Computed values

crystal	symmetry	case	method	result
monoclinic LiMn(SO$_4$)(OH)	P2$_1$/c	300 K	r²SCAN+U	median heat-carrier MFP 21 nm
In3GaO6	Ia-3	at 300 K	r2SCAN	median heat-carrier MFP 73 nm; median group velocity of heat-carrying phonons 3.1 km/s; median relaxation time τ of the heat carriers 20 ps
monoclinic Cu$_2$SO$_4$	C2/c	300 K	r2SCAN	median heat-carrier MFP 4.1 nm; median relaxation time τ of the heat carriers 2.4 ps
monoclinic BaAu$_2$(SO$_4$)$_4$	C2/m	300 K	r2SCAN	median heat-carrier MFP 11 nm; median relaxation time τ of the heat carriers 6.3 ps
monoclinic KBe$_2$B$_3$O$_7$	C2/c	300 K	r2SCAN	median heat-carrier MFP 17 nm; median relaxation time τ of the heat carriers 5.4 ps
cobaltkieserite (CoSO$_4$·H$_2$O)	-	300 K	r²SCAN+U	median heat-carrier MFP 15 nm; median relaxation time τ of the heat carriers 5.3 ps
monoclinic Rb$_6$Si$_2$O$_7$	P2$_1$/c	300 K	r2SCAN	median heat-carrier MFP 11 nm
La2O2(O2)	C2/m	at 300 K	r2SCAN	median heat-carrier MFP 16 nm; median relaxation time τ of the heat carriers 6.1 ps
orthorhombic K$_3$Y(BO$_3$)$_2$	Pnnm	300 K	r2SCAN	median heat-carrier MFP 2.1 nm; median relaxation time τ of the heat carriers 0.94 ps
La2MgMnO6	R-3	at 600 K	r²SCAN+U	median heat-carrier MFP 1.0 nm; median group velocity of heat-carrying phonons 2.3 km/s; median relaxation time τ of the heat carriers 0.56 ps
triclinic AgRu$_2$(P$_2$O$_7$)$_2$	P-1	300 K	r2SCAN	median heat-carrier MFP 2.9 nm; median group velocity of heat-carrying phonons 2.0 km/s; median relaxation time τ of the heat carriers 1.5 ps
monoclinic Li$_2$CuP$_2$O$_7$	C2/c	300 K	r2SCAN	median heat-carrier MFP 33 nm; median relaxation time τ of the heat carriers 12 ps